First-principles data

RbSrSb in P4/nmm / r2SCAN meta-GGA / magnetic moment per atom: 0.00 Bohr magnetons per atom